First-principles data

The (11-20) surface of CaGeSi (space group R3m) (9.8 Å film) was studied in PBE+D3(BJ), where its E_vac − E_CBM equals 3.1 eV.

Within HSE06@PBE, the (11-20) surface of Mg2SSe (space group R-3m) (9.4 Å film) is found to have an E_vac − E_CBM of 3.4 eV.

A 2D sheet of trigonal HfSSe (space group P3m1, No. 156) (2 layers thick) was studied in DFT (LDA) (remark: doubtful), where its E_vac − E_CBM equals 5.5 eV.

Within HSE06@PBE, the (112̄0) surface plane of trigonal Cd₂SeTe (space group P3m1, No. 156) (4.4 Å slab) is found to have an E_vac − E_CBM of 3.2 eV.

Within DFT-PBE, the (001) surface plane of α-cristobalite silicon(IV) oxide (10.7 Å slab) is found to have an E_vac − E_CBM of 4.4 eV. Experiment gives SiO2 (phase not stated) an electron affinity of 0.9 eV.

A (110) film of AlP (about 8 Å thick, with N for the outermost P) was studied in r2SCAN+D4, where its E_vac − E_CBM equals 4.1 eV.

The (110) surface plane of zinc-blende cadmium monosulfide (4.2 Å slab) was studied in DFT-PBEsol, where its E_vac − E_CBM equals 3.9 eV. In the lab, CdS (P63mc) shows an electron affinity of 4.5 eV.

A sheet of beta-GaSe (space group P63/mmc) (2 layers) was studied in r2SCAN+D3(BJ), where its E_vac − E_CBM equals 3.6 eV. Measurements on GaSe (phase not stated) find an electron affinity of 3.35 eV.

The (10-10) surface of wurtzite ZnS (space group P63mc) (6.7 Å film) was studied in PBE0@PBE, where its E_vac − E_CBM equals 3.0 eV. When ZnS (zincblende, F-43m) is measured, the electron affinity is 3.9 eV.

Within DFT-HSE06, a neutral vacancy on the sulfur sublattice in a sheet of tantalum disulphide (36-atom simulation cell, biaxially strained in-plane by +4%) (remark: doubtful: the k-mesh, or the interpolation on it, may be too coarse) is found to have an E_vac − E_CBM of 5.6 eV.

Within r2SCAN+D3(BJ), a sheet of Sb2Te3 (space group R-3m) (2 layers) is found to have an E_vac − E_CBM of 4.2 eV.

The (001) surface plane of orthorhombic LuAgSe₂ (space group P2₁2₁2₁, No. 19) (6.7 Å slab) was studied in DFT-PBEsol, where its E_vac − E_CBM equals 4.0 eV.